* KSn3RuF3 [Pm-3m]: r²SCAN+rVV10 density 6.49 g/cm³, energy above competing phases 133 meV/atom, cohesive energy 4.21 eV/atom